First-principles data

GdBiCr2O8 [I-4m2] by r2SCAN+rVV10 (remark: the magnetic order is undecided) → magnetic moment per atom 0.42 μB per atom